DFT results

When a (11-20) film of Y2PtAs2 (roughly 8 angstroms thick, using the ordered phase's crystallographic axes, outermost platinum atoms replaced by palladium) is calculated with HSE06 hybrid DFT, the calculated smallest direct gap is 0.461 eV.
We ran MS-PBEl on Hg3S2Te(010) surface in Cc (t_film = 19.4 Å) and found that its calculated smallest direct gap is 0.192 eV.
We ran HISS+SOC on the (11-20) surface of MgAuP in P3m1 (4.1 Å film) and found that its calculated smallest direct gap is 1.798 eV.
When Li4CaSb2(11-20) surface in R-3m (t_film = 9.3 Å) is calculated with r2SCAN meta-GGA, the calculated smallest direct gap is 1.416 eV.